Calculated properties

formula	functional	remark	log10 of the binding constant at 25 °C
reaction [Zn(NH$_{3}$)$_{3}$(H$_{2}$O)$_{3}$]²⁺ + NH$_{3}$ ⇌ [Zn(NH$_{3}$)$_{4}$]²⁺ + 3 H$_{2}$O in aqueous solution	r2SCAN-D4/SMD//B3LYP-D4 with 12 explicit outer waters	the same calculation in ωB97M-V/SMD missed its lab check; the method's mean absolute error on like measurements is 1.9 log units	1.4